Calculated properties

We ran DD-RSH-CAM on Ti on Al's site in InAl3As4 (P-43m) (an ordered alloy) and found that its nearest-neighbour Ti–As distance, charge state +1 is 2.47 Å, its titanium displacement from the lattice site in the +1 charge state is 0.01 Å, its nearest-neighbour Ti–As distance, charge state -1 is 2.60 Å and its titanium displacement from the lattice site in the -1 charge state is 0.01 Å.